DFT results

Within r²SCAN0, Sc2PbZrO6 (R3, rhombohedral) is found to have a strong-absorption onset (α = 10 μm⁻¹) of 5.815 eV, a reflectance at 589 nm of 12.84 %, a 589 nm refractive index of 2.117, an optical constant k at λ = 589 nm of 0.000, a 193 nm refractive index of 2.631 and an optical constant k at λ = 193 nm of 0.359.
monoclinic BaBiO3 (C2/m, monoclinic) (+1.8% shear strain between [010] and [100]) was studied in r²SCAN, where its mean nearest-neighbour (NN) spacing equals 2.262 Å, its minimum first-shell coordination distance d_min of Ba equals 2.698 Å and its distance from Ba to its farthest first-shell neighbor equals 2.899 Å.